Simulation summary

Interstitial Na in X2-Sc2SiO5 in C2/c was studied in the study of a defect (r²SCAN, against HSE06's band edges, with one trapped carrier's self-interaction removed), where its defect's formation energy in mid-gap, under the growth that favours it equals 0.87 eV and its interstitial's formation energy in mid-gap, from its element equals -0.21 eV.
Within the study of a defect (r²SCAN, against HSE06's band edges), interstitial aluminum in ordered Ge₀.₂₅Si₀.₇₅ in P4̄m2, tetragonal is found to have a defect's formation energy in mid-gap, under the growth that favours it of 2.65 eV and an interstitial's formation energy in mid-gap, from its element of 2.65 eV.
Within the study of a defect (r²SCAN+rVV10, against HSE06's band edges), interstitial zinc in Hg₂CdTe₂S in Cmc2₁, orthorhombic is found to have a defect's formation energy in mid-gap, under the growth that favours it of 1.03 eV and an interstitial's formation energy in mid-gap, from its element of -0.06 eV.
Gallium on the tellurium site in TeSO₄ in Cc, monoclinic was studied in the study of a defect (r²SCAN, against HSE06's band edges), where its defect's formation energy in mid-gap, under the growth that favours it equals 1.44 eV.
Interstitial zinc in CuIn₂AsS₂ in I4̄m2, tetragonal was studied in the study of a defect (r²SCAN, against HSE06's band edges), where its defect's formation energy in mid-gap, under the growth that favours it equals 1.57 eV and its interstitial's formation energy in mid-gap, from its element equals 0.77 eV.
Interstitial H in As2Te2S in R-3m was studied in the study of a defect (r²SCAN+rVV10, against HSE06's band edges), where its defect's formation energy in mid-gap, under the growth that favours it equals 1.20 eV.
Interstitial Cd in CuC2N3 in Cmcm was studied in the study of a defect (r²SCAN+rVV10, against HSE06's band edges), where its defect's formation energy in mid-gap, under the growth that favours it equals 1.77 eV and its interstitial's formation energy in mid-gap, from its element equals 1.56 eV.
Interstitial Al in Ba2Bi2O5 in P21/c was studied in the study of a defect (r²SCAN, against HSE06's band edges), where its defect's formation energy in mid-gap, under the growth that favours it equals 2.62 eV and its interstitial's formation energy in mid-gap, from its element equals -2.48 eV.